Simulation summary

1. Cs2HISe (space group No. 11): HISS calculated minimum direct band gap 4.450 eV